First-principles data

When F6 Li1 Rb1 Te1 (P312) is calculated with PBEsol, the shear modulus (Hill average) is 6.93 GPa, the Young's modulus (Hill average) is 18.88 GPa, the elastic constant C11 is 35.23 GPa, the elastic constant C12 is 25.28 GPa and the elastic constant C13 is 14.72 GPa.